First-principles data

Compound	Symmetry	System	Theory	Remark	Result
Ag₂GeLi	-	slab model of the (110) surface, thickness ≈ 9 Å	PBE	-	length of lattice vector a 4.547 Å; b 6.430 Å; average nearest-neighbor distance 2.736 Å; thickness t measured between outermost atomic centres 7.074 Å
CaMn2Te3	P-3m1	neutral Ca vacancy, 24-atom cell	PBEsol	not the ground state	electronic DOS in a window of about ±0.4 eV centered on the Fermi energy 0.467 states/eV per atom; spin polarization near E_F 27.44 %; M_tot per cell 37.1 μB; largest local spin magnetic moment μ_spin 4.218 μB
willemite-II N₄Si₃	-	Al(Si), site fraction 1/12	r2SCAN	-	M_tot per cell 0.999 μB; largest local spin magnetic moment μ_spin 0.070 μB
MgW	-	slab model of the (100) surface, t ≈ 12 Å, outermost Mg atoms replaced with Zn	PBE	-	electronic DOS in a window of about ±0.2 eV centered on the Fermi energy 0.701 states/eV per atom